Simulation summary

Within r2SCAN, the (11-2) surface of Ce5Nb2O12 (space group C2/m) is found to have a workfunction of 3.10 eV.

Sr3Nb4O12 (space group Im-3m) was studied in r2SCAN, where its crystal density equals 5.36 g/cm3, its decomposition energy ΔEd (compound minus competing phases) equals 3 meV per atom, its cohesive energy equals 6.56 eV/atom and its density of states at the Fermi energy equals 0.19 per eV per atom.

BiSc2O (space group #129) was studied in r2SCAN, where its r2SCAN plasma frequency equals 3.25 eV, its r2SCAN resistivity of a square wire of width 8 nm at 300 K equals 43.1 micro-ohm cm, its ρph(77 K) from Ziman's resistivity formula equals 5.63 micro-ohm cm, its τ_Drude (300 K, r2SCAN) equals 11.0 fs, its phonon-limited (1/ρ)(dρ/dT) at T = 300 K from r2SCAN equals 0.384 % per K and its ρ_max/ρ_min over crystal directions in r2SCAN equals 18.04.

Within HSE06, V2PdO6 (space group #15) is found to have a BTE-calculated κ_latt in the direction of easiest heat flow at 300 K (DFT-HSE06) of 6.15 W/(m K).

Within r2SCAN, stannite-type GaZn2CuS4 is found to have a bulk modulus K of 82 GPa.

BiSb2Te3 (space group P-3m1) was studied in Boltzmann equation in r²SCAN+rVV10, where its fractional contribution of intermode tunnelling to κph at T = 300 K from the phonon Boltzmann equation in r2SCAN equals 9.75 % and its average frequency-normalised phonon broadening at 300 K from r2SCAN including dispersion interactions equals 2.3 %.

Ga2Te2Se (space group #9) (temperature: 600, bands: hse06, carriers: electrons, doping: 19) was studied in perturbation theory (r²SCAN), where its high-frequency dielectric constant used as input to AMSET equals 8.2.

OsBaSi(001) (space group #129) was studied in r²SCAN+rVV10, where its workfunction equals 2.34 eV.

InZnAsS (space group #160) (temperature: 600, bands: hse06, carriers: holes, doping: 19) was studied in perturbation theory (r²SCAN), where its high-frequency dielectric constant used as input to AMSET equals 8.4.

Within r2SCAN, cubic MgO2(100) is found to have an IP of 5.93 eV.

Within PBEsol, In3PtBa2 (space group #8) is found to have a bulk resistivity at room temperature of 63.0 micro-ohm cm.

Within HSE06, ScInS3 (space group I41/amd) (remark: without LO-TO splitting) is found to have a highest-frequency Γ mode without LO–TO splitting of 382 cm^-1.

Within r²SCAN with the gap of HSE06, with independent particles, BaSrMgWO6 (space group F-43m) is found to have a largest principal refractive index at 532 nm of 2.12.

In2ZnAg6(211) (space group #136) was studied in r2SCAN, where its surface formation energy equals 0.84 J/m2.

Co16Zr6Ge7 (space group #225) was studied in r2SCAN, where its elastic shear modulus equals 101 GPa and its Young's modulus of elasticity equals 255 GPa.

Mn3Fe2Si3 (space group P63/mcm) was studied in r²SCAN+DMFT at 600 K with a fixed double counting, paramagnetic, from the conductivity under 0.5 eV, where its effective plasma frequency ωp from the DMFT optical spectral weight below 0.5 eV equals 3.45 eV.